Calculated properties

## HfO2 (amorphous, bare surface), tetrakis(dimethylamido)hafnium adsorbed on a full inhibitor layer of butanethiol (bound by BuSH → C4H9S* + H*; 0.8 per nm²), 10 Pa gas pressure, 1.19 nm² cell
transition-state theory on optB88-vdW//r²SCAN+rVV10 results
remark: not checked against measurements; one patch of a glass that a learned potential made; with estimated vibrations
log10 of the equilibrium fractional coverage of the molecular (non-dissociated) precursor state at 250 °C, ignoring its reactions: 0.0

## pristine TiN(100), tricarbonyl(cycloheptatriene)molybdenum adsorbed on a full inhibitor layer of acetylacetone (enol) (bound by Hacac → C5H7O2* + ½ H2; 3.4 per nm²), simulation cell cross-section 1.78 nm²
optB88-vdW//r²SCAN+rVV10 results
remark: not checked against measurements; its electronic state is in doubt
ΔE_ads for the molecularly adsorbed state (negative = stable): -0.75 eV

## α-cristobalite SiO2(101) (Si-H coverage 4.9 nm⁻²), reaction Mo(CO)6 → Mo(CO)5* + CO, simulation cell cross-section 1.63 nm²
optB88-vdW//r²SCAN+rVV10 results
remark: not checked against measurements
ΔE_rxn (separated reactants → adsorbed products): 0.66 eV
energy of the separated products relative to the separated reactants: 0.82 eV
energy of desorption of the volatile product: 0.16 eV

## bare Ru(0001), tetrakis(dimethylamido)hafnium adsorbed on a full inhibitor layer of diethyl disulfide (bound by Et2S2 → 2 C2H5S*; 2.5 per nm²), 1.57 nm² cell
rev-vdW-DF2//r²SCAN+rVV10 results
remark: not checked against measurements
ΔE_ads for the molecularly adsorbed state (negative = stable): -0.59 eV